Simulation summary

rocksalt BaO with 4 Ba replaced by Ca in a supercell of 16 formula units, one quasi-random cell, stress-free, space group P1, pseudocubic axes a ≤ b ≤ c by PBEsol (remark: not checked against measurements; includes local shifts around the defects) => average Ba polar off-centering along a 0.036 Å, average b-axis polar displacement of barium atoms 0.048 Å, average Ba polar off-centering along c 0.160 Å